Computed values

Task: estimate the ωB97M-V//ωB97X-D3(BJ) result for the gas-phase dissociative ionization e⁻ + Nb(NtBu)Cl → Nb(NtBu) + Cl⁺ + 2 e⁻ (remark: not checked against measurements).
Answer: 0 K thermochemical threshold energy 17.78 eV

Task: estimate the r²SCAN-D4//ωB97X-D3(BJ) result for the gas-phase dissociative ionization e⁻ + Ti(MeCp)F3 → TiF3⁺ + MeCp + 2 e⁻ (remark: not checked against measurements).
Answer: 0 K thermochemical threshold energy 12.31 eV